Simulation summary

the W(C2H4)F5 adsorbate on W(110) was studied in rev-vdW-DF2 (remark: a bond is so stretched that an adsorbate may be little more than its pieces), where its minimum W(ads)-W(surf) bond distance equals 2.66 Å, its shortest interfacial C–W bond, adsorbate C to surface W equals 2.21 Å, its shortest interfacial H–W bond, adsorbate H to surface W equals 2.02 Å, its shortest interfacial F–W bond, adsorbate F to surface W equals 2.10 Å, its d_C–H of the adsorbed species equals 1.17 Å and its adsorbate C–C bond length equals 1.51 Å.